Calculated properties

orthorhombic RhRu5Y6 (Immm) was studied in r2SCAN meta-GGA, where its density of states at the Fermi energy equals 0.52 per eV per atom.

orthorhombic F4Mn (Cmce) was studied in r2SCAN+U+rVV10, where its hole effective mass along a equals 1.9 m₀, its hole eff. mass (c direction) equals 8.9 m₀ and its effective hole mass parallel to b equals 41 m₀.